Crystal; Functional; Remark; Dissociation energy at 0 K [eV]
gas-phase dissociation B(vinyl)⁻ → B⁻ + C2H3; ωB97M-V//ωB97X-D3(BJ); not checked against measurements; 4.64